[scalar-relativistic r2SCAN] isolated Na⁰–Ir⁰ atom pair, lowest electronic state found: HOMO energy at 0.25 Å = -7.26 eV, HOMO energy at 0.3 Å = -6.89 eV, HOMO energy at 0.35 Å = -6.97 eV, HOMO energy at 0.4 Å = -6.96 eV, HOMO energy at 0.45 Å = -6.76 eV, HOMO energy at 0.5 Å = -6.21 eV
[ωB97M-V//r2SCAN+rVV10] (010) YF3, reaction Y* + 3 F* + CH4(g) → Y vacancy + YF2(CH3)(g) + HF(g) at a top Y atom (originally bonded to 8 F), 1.66 nm² cell (remark: r2SCAN+rVV10 missed its lab check on which materials etch): overall reaction energy per removed atom = 9.35 eV
[HSE06 on r2SCAN+rVV10 geometries] Lu-doped rocksalt AlN with 41.7% of the cation sites substituted, stress-free, one quasi-random Al28Lu20N48 cell (remark: the same calculation in r2SCAN+rVV10 missed its lab check): energy relative to the wurtzite phase = 217.1 meV per formula unit
[optB88-vdW//rev-vdW-DF2] atomic N adsorbed on Si-terminated ZrSi2(021) (axes c < a < b) (remark: the same calculation in rev-vdW-DF2 missed its lab check): E_f (vs. NH3(g), H2(g)) = -0.49 eV
[GGA-PBEsol] polar orthorhombic (Pca21) Hf0.5Zr0.5O2 with Ti on 6.25% of the cation sites, (111) film at +1% biaxial strain, one quasi-random Hf15Zr15Ti2O64 cell, uniform polarization reversal through the tetragonal structure (remark: the same calculation in r2SCAN+rVV10 missed its lab check; real films switch at far lower fields): intrinsic coercive field from the maximum slope of the switching path, forward = 10.0 MV/cm, intrinsic Ec from the steepest slope of the path (backward) = 16.0 MV/cm
[r2SCAN-D4//ωB97X-D3(BJ)] gas-phase dissociative ionization e⁻ + CF2=CH → CF2 + CH⁺ + 2 e⁻, parent molecule: 2,2-difluorovinyl radical (remark: not checked against measurements): thermochemical threshold Eth(0 K) = 16.32 eV
[dielectric-dependent range-separated hybrid r2SCAN] an adatom of K on free-standing monolayer phosphorene (remark: depends on the cell's size; such values missed their lab check): E(+1/0) - E_VBM = 1.30 eV, E_CBM - E(+1/0) = 0.85 eV, (+1/0) charge transition level relative to the vacuum level = -4.46 eV, E(0/-1) - E_VBM = 2.01 eV, E_CBM - E(0/-1) = 0.14 eV, (0/-1) charge transition level relative to the vacuum level = -3.74 eV
[rev-vdW-DF2] Mo(PhEt)2 adsorbed on Mo(110) precovered with 0.6 PhEt per nm², 1.75 nm² cell, PhEt: ethylbenzene: Bader charge on the adsorbate (net) = -0.73 e, ΔΦ (after minus before adsorption) = -0.65 eV, harmonic ν_max of the adsorbate = 3091 cm⁻¹
[r²SCAN] rhombohedral perovskite lanthanum aluminate, diffusion of interstitial fluorine, path: the lowest for long-range travel, charge -1 (remark: rough, as the host's stress is far from linear; a rival form or path lies close; depends on the cell's size; not checked against measurements): diffusion barrier at -1.5% volume change under isotropic (hydrostatic) strain = 0.834 eV, diffusion barrier at +1.5% volume change under isotropic (hydrostatic) strain = 0.621 eV
[optB88-vdW//rev-vdW-DF2] the reaction Al(C2H5)3* → Al(C2H5)2* + C2H5* on Al/Sc-terminated Al3Sc(111) (remark: this method puts whole depositions too far uphill): reaction energy with each species adsorbed separately = -0.25 eV
[transition-state theory on PBE0-D3(BJ)] gas-phase reaction InMe2(dmp) + HF → InMeF(dmp) + CH4, dmp: 3-dimethylaminopropyl (remark: not checked against measurements; the barrier from the reactants' complex may be much higher): log10 of the pseudo-first-order rate constant in s⁻¹ at 100 Pa of co-reactant and 200 °C = 1.2, log10 of the pseudo-first-order rate constant in s⁻¹ at 100 Pa of co-reactant and 300 °C = 1.4, log10 of the pseudo-first-order rate constant in s⁻¹ at 100 Pa of co-reactant and 400 °C = 1.6
[scalar-relativistic CCSD(T)] isolated neutral Os–Os atom pair, lowest electronic state found, relative to the separate atoms (remark: not checked against measurements; lacks spin-orbit coupling, which matters here): interaction energy at a separation of 1.1 Å = 176.5 eV, interaction energy at a separation of 1.2 Å = 105.8 eV, interaction energy at a separation of 1.3 Å = 62.37 eV, interaction energy at a separation of 1.4 Å = 35.42 eV, interaction energy at a separation of 1.5 Å = 18.93 eV, interaction energy at a separation of 1.6 Å = 8.953 eV
[rev-vdW-DF2] dissociation of adsorbed CCCC into 2 adsorbed C2 on the Si-terminated TaSi2(10-12) surface: length of the breaking C-C bond at the TS = 2.32 angstrom, TS imaginary mode frequency with a frozen slab (absolute value) = 324 cm⁻¹, transition-state net Bader charge of the adsorbate = -4.38 e, ZPVE correction to the forward barrier height = -0.08 eV
[rev-vdW-DF2] Ir(cyclo[CCHCHCHCH]) adsorbed on Al/Ir-terminated IrAl(110) (remark: this method missed its lab check): formation energy referenced to solid Ir and gas-phase CH4 and H2 = 6.22 eV
[transition-state theory on rev-vdW-DF2//r2SCAN+rVV10] TiC (100), bare, MoCl5 adsorbed, 1.21 nm² cell, gas at 10 Pa (remark: not checked against measurements): log10 of the equilibrium fractional coverage by the intact molecule at 250 °C, ignoring reactions = 0.0
[PBE0-D4//rev-vdW-DF2] vaporization of solid CdI2 to CdI2(g), layered structure, space group P-3m1, 1 formula unit per primitive cell (remark: the same calculation in rev-vdW-DF2 missed its lab check on differences between like compounds): magnitude of the static lattice energy (vibrations neglected) = 161.2 kJ mol⁻¹, Δ_subH at 298 K = 157.6 kJ mol⁻¹, D4 dispersion contribution to the static sublimation energy = 87.8 kJ mol⁻¹
[RPBE//r2SCAN+rVV10] initially clean Si(100)-p(2×2) with buckled dimers after adsorption of 1.7 Cl atoms per nm², reaction HCl(g) → Cl(surface) + 1/2 H2(g), 1.18 nm² cell (remark: r2SCAN+rVV10 missed its lab check on metals): avg. reaction energy, zero to current coverage = -1.47 eV
[B2GP-PLYP-D3(BJ)//ωB97X-D3(BJ)] dissociative attachment process e + SbH2(SH) → H + SbH(SH)⁻ in the gas phase (remark: not checked against measurements): thermochemical threshold Eth(0 K) = 1.13 eV
[DD-r2SCAN] B4 zinc oxide, lithium-copper pair (Li_i–Cu_Zn), in its lowest form at each charge (remark: not checked against measurements): Ω_rel at q = 0 = 7.8 Å^3, slope of the defect formation energy versus biaxial strain in the (001) plane (tensile positive) for charge state 0 = -40 meV/%, dE_f/dε for uniaxial stress ∥ [100] (ε > 0 in tension, q = 0, min. over orientations) = -15 meV/%, dE_f/dε for uniaxial stress ∥ [100] (ε > 0 in tension, q = 0, max. over orientations) = -2 meV/%
[ωB97M-V//ωB97X-D3(BJ)] the gas-phase dissociative electron attachment e⁻ + HfBr(NMe2)3 → HfBr(NMe2)2 + NMe2⁻ (remark: not checked against measurements): thermochemical threshold Eth(0 K) = 3.79 eV
[harmonic transition-state theory on RPBE//rev-vdW-DF2] H elimination from cyclo[CH2CH2CHCHCH]* on Ru(10-11) to give CpH* + H*: log₁₀ of the forward rate constant kf (s⁻¹) at 200 °C = 12.4, log₁₀ of the forward rate constant kf (s⁻¹) at 300 °C = 12.6, log₁₀ of the forward rate constant kf (s⁻¹) at 400 °C = 12.7, lg(k_rev/s⁻¹) at 300 °C, site-normalised, unit coverages = 8.6
[HSE06 at r2SCAN's lattice] monoclinic HfO2 in P21/c, Si on Hf's site next to Sr on Hf's site, charge -2, C1 symmetry, local vibrational mode: the 3rd highest of 3 (remark: its lab check passed, but had no case like this; may lie within the host's longitudinal optical band): harmonic vibrational frequency = 844 cm⁻¹
[GGA-PBEsol] polar orthorhombic HfO2 whose cation sites are 12.5% Gd and 6.25% Si, with 3.12% of the O sites vacant to compensate, stress-free, one quasi-random Hf26Gd4Si2O62 cell, single domain, axis 1 the long one and 3 along the polarization as counted from fluorite (remark: not checked against measurements; the polar phase is strongly distorted): piezoelectric coefficient d31 = -119.0 pm/V, piezoelectric coefficient d32 = -29.1 pm/V, piezoelectric coefficient d15 = 6.8 pm/V, piezoelectric coefficient d24 = -21.0 pm/V
[r2SCAN+rVV10//rev-vdW-DF2] CO_ad → Cad + O_ad on the (110) surface of W (remark: not checked against measurements): reaction energy with each species adsorbed separately = -2.06 eV